With rev-vdW-DF2, we obtain for O_1 on clean NiAl(110) (remark: not checked against measurements) an adsorption energy from the free atom (negative if bound) of -6.264 eV.
With PBEsol, we obtain for a single adatom of W on Cu(100) with one quarter of its top-layer sites taken by Ir (remark: the same calculation in r2SCAN+rVV10 missed its lab check on metal adatoms; the adatom is metastable, as it's lower once it enters or rearranges the surface; the adatom is partly embedded, or the surface buckles under it; the added element's arrangement is assumed) an adsorption energy from the free atom (negative if bound) of -6.181 eV.
With r2SCAN+rVV10, we obtain for a single Co atom adsorbed on a pseudomorphic Ta bilayer on Mo(110) (remark: this method missed its lab check on metal adatoms; functionals disagree on its spin; the added element's arrangement is assumed) an adsorption energy from the free atom (negative if bound) of -4.571 eV.
With r2SCAN+rVV10, we obtain for a single Ga adatom on Ir(100) (remark: this method missed its lab check on metal adatoms) an adsorption energy from the free atom (negative if bound) of -5.150 eV.
With PBEsol, we obtain for an individual Zn adatom on a bare (-111)-oriented monoclinic HfO2 substrate (remark: the same calculation in r2SCAN+rVV10 missed its lab check on metal adatoms) an adsorption energy from the free atom (negative if bound) of -0.375 eV.
With rev-vdW-DF2, we obtain for a single Si adatom on TiN(111), with a full layer of F in the places of the next N (remark: not checked against measurements; a lower site was missed; the adatom is metastable, as it's lower once it enters or rearranges the surface; functionals disagree on its spin; an idealized termination) an adsorption energy from the free atom (negative if bound) of -0.422 eV.
Calculations on a single Mg adatom on Nb(110) with r2SCAN+rVV10 (remark: this method missed its lab check on metal adatoms) yield an adsorption energy from the free atom (negative if bound) of -2.034 eV.
With HSE06+D3(BJ)//r2SCAN+rVV10, we obtain for atomic Ni on a single PtS2 sheet (1T polytype, isolated adatom) (remark: the same calculation in r2SCAN+rVV10 missed its lab check on metal adatoms) an adsorption energy from the free atom (negative if bound) of -1.913 eV.
Calculations on an isolated Ni adatom on Al(111) under 1.5% biaxial tensile strain with PBEsol (remark: the same calculation in r2SCAN+rVV10 missed its lab check on metal adatoms) yield an adsorption energy from the free atom (negative if bound) of -4.768 eV.
With PBEsol, we obtain for an isolated Al adatom on Pt(111) under 3% biaxial tensile strain (remark: the same calculation in r2SCAN+rVV10 missed its lab check on metal adatoms) an adsorption energy from the free atom (negative if bound) of -5.392 eV.
Calculations on Bi_1 on Mg(0001) with r2SCAN+rVV10 (remark: this method missed its lab check on metal adatoms) yield an adsorption energy from the free atom (negative if bound) of -2.754 eV.
With RPBE, we obtain for a single Ti adatom on Rh(111) (remark: the same calculation in r2SCAN+rVV10 missed its lab check on metal adatoms) an adsorption energy from the free atom (negative if bound) of -5.911 eV.